compound & system & functional & remark & result \\
\hline
clean TiN(100) & reaction [C4H4N]* + Mo(CO)6 → [C4H4N]Mo(CO)5* + CO at a full inhibitor layer of pyrrole (bound by pyrrole → C4H4N* + ½ H2; 3.9 per nm²), 1.78 nm² cell & r2SCAN+rVV10 & an unconfirmed saddle & Bader charge of the reacting N atom at the transition state -1.27 e; Bader charge of the reacting Mo atom at the transition state 1.47 e; Bader charge of the reacting C atom at the transition state 1.14 e \\
amorphous HfO$_2$ with 6.7 OH/nm² & reaction [C6H6N]* + HfCpCl3 → Cl* + [C6H6N]Hf(C5H5)Cl2 (HfCpCl3 = trichloro(cyclopentadienyl)hafnium) at a full inhibitor layer of aniline (bound by aniline + OH* → C6H6N* + H2O; 4.2 per nm²), 1.19 nm² cell & r2SCAN+rVV10 & one patch of a glass that a learned potential made & Bader charge of the reacting N atom at the transition state -1.31 e; Bader charge of the reacting Cl atom at the transition state -0.72 e \\